Relaxed structures from a DFT study of the reaction SiHCl3* → SiCl3* + H* on Si-terminated PtSi(011) (axes b < a < c) precovered with 5.1 F per nm²

They can include metastable forms and reference structures, such as a clean host or a free molecule. Learned potentials proposed many of the starting structures, and made any amorphous part.

A slab (F8Pt48Si48), relaxed in rev-vdW-DF2 with the first 48 atoms held:
104
Lattice="13.2958 0 0 -5.9615 11.8844 0 0 0 25" pbc="T T F"
Si 6.135 1.099 6
Si 12.101 1.52 6
Si 1.321 4.07 6
Si 7.286 4.491 6
Si -3.494 7.041 6
Si 2.472 7.462 6
Si 4.988 10.012 6
Si -2.342 10.433 6
Pt 3.877 0.831 6.859
Pt 8.06 2.352 6.859
Pt -0.938 3.802 6.859
Pt 3.245 5.323 6.859
Pt 7.544 6.773 6.859
Pt -1.569 8.294 6.859
Pt 2.729 9.744 6.859
Pt 6.912 11.265 6.859
Pt 10.164 0.376 7.21
Pt 1.167 1.826 7.21
Pt 5.35 3.347 7.21
Pt 9.648 4.797 7.21
Pt 0.535 6.318 7.21
Pt 4.834 7.768 7.21
Pt -4.279 9.289 7.21
Pt 0.019 10.739 7.21
Si 7.906 0.108 8.069
Si 10.422 2.658 8.069
Si 3.091 3.079 8.069
Si 5.607 5.629 8.069
Si -1.723 6.051 8.069
Si 0.793 8.601 8.069
Si 6.758 9.022 8.069
Si -4.021 11.572 8.069
Si 4.608 0.151 9.099
Si 7.124 2.701 9.099
Si -0.206 3.122 9.099
Si 2.31 5.672 9.099
Si 8.275 6.093 9.099
Si -2.505 8.643 9.099
Si 3.461 9.065 9.099
Si 5.977 11.615 9.099
Pt 0.567 0.984 9.958
Pt 4.866 2.433 9.958
Pt 9.049 3.955 9.958
Pt 0.051 5.405 9.958
Pt 4.234 6.926 9.958
Pt 8.533 8.376 9.958
Pt -0.58 9.897 9.958
Pt 3.719 11.347 9.958
Pt 6.938 0.467 10.269
Pt 11.177 1.954 10.27
Pt 2.124 3.438 10.271
Pt 6.362 4.925 10.269
Pt -2.691 6.409 10.27
Pt 1.548 7.897 10.272
Pt 5.791 9.381 10.271
Pt -3.267 10.868 10.27
Si 2.852 1.295 11.079
Si 8.934 1.644 11.078
Si -1.964 4.266 11.078
Si 4.119 4.615 11.079
Si 6.519 7.237 11.078
Si -0.695 7.586 11.078
Si 1.703 10.209 11.079
Si 7.787 10.557 11.079
Si -0.457 1.204 12.289
Si 5.52 1.619 12.29
Si 8.025 4.175 12.29
Si 0.706 4.59 12.29
Si 3.21 7.147 12.29
Si 9.188 7.561 12.29
Si -1.604 10.117 12.29
Si 4.373 10.531 12.29
Pt 10.494 0.955 13.07
Pt 1.535 2.382 13.071
Pt 5.68 3.927 13.071
Pt 10.017 5.353 13.07
Pt 0.865 6.897 13.073
Pt 5.201 8.323 13.072
Pt -3.949 9.869 13.072
Pt 0.388 11.294 13.07
Pt 3.566 0.415 13.168
Pt 7.825 1.889 13.168
Pt -1.247 3.387 13.168
Pt 3.011 4.861 13.168
Pt 7.234 6.358 13.168
Pt -1.804 7.832 13.168
Pt 2.42 9.328 13.169
Pt 6.678 10.803 13.168
Si 1.299 0.143 14.105
Si 3.784 2.712 14.105
Si 9.781 3.113 14.104
Si -1.031 5.683 14.106
Si 4.968 6.084 14.105
Si 7.45 8.655 14.105
Si 0.152 9.055 14.105
Si 2.637 11.625 14.104
F 1.043 0.277 15.682
F 4.019 2.542 15.681
F 9.524 3.248 15.68
F -0.798 5.514 15.682
F 4.711 6.218 15.681
F 7.685 8.483 15.682
F -0.11 9.191 15.681
F 2.873 11.462 15.681
